Relaxed structures from a DFT study of the gas-phase protolysis Si(OCH3)2(OH)2 + H2O → Si(OCH3)(OH)3 + CH3OH

They can include metastable forms and fragments. Learned potentials proposed many of the starting structures.

The products' complex (2 C, 10 H, 5 O and 1 Si atoms, singlet), relaxed in ωB97X-D3(BJ):
18
pbc="F F F"
C -1.685 2.073 -0.033
H -1.623 3.154 -0.224
H -2.743 1.809 0.136
H -1.32 1.534 -0.926
O -0.888 1.796 1.115
Si 1.297 -0.343 -0.261
O 1.679 1.133 0.292
H 0.919 1.649 0.627
O 2.615 -1.307 -0.149
H 3.211 -1.121 0.583
O 0.017 -0.871 0.629
C -0.593 -2.131 0.367
H -1.38 -2.295 1.117
H -1.041 -2.148 -0.639
H 0.145 -2.946 0.443
O 0.793 -0.421 -1.817
H 1.474 -0.398 -2.495
H -0.876 0.833 1.235

The reactants' complex (2 C, 10 H, 5 O and 1 Si atoms, singlet), relaxed in ωB97X-D3(BJ):
18
pbc="F F F"
C 1.189 -1.734 -1.689
H 1.418 -2.56 -0.995
H 0.738 -2.154 -2.601
H 2.13 -1.224 -1.958
O 0.264 -0.825 -1.113
Si 0.604 0.039 0.224
O 2.006 0.831 -0.074
H 2.509 1.102 0.699
O 0.768 -0.817 1.593
H -0.052 -0.941 2.106
O -0.679 1.051 0.429
C -1.091 1.932 -0.612
H -1.46 1.364 -1.481
H -0.255 2.574 -0.934
H -1.899 2.57 -0.225
O -1.845 -0.445 2.534
H -1.758 0.234 1.84
H -2.586 -0.997 2.255
